Computed values

## Ca3Zn3BiSb2H3 (R3)
DFT (r2SCAN) results
low-frequency dielectric constant: 22.2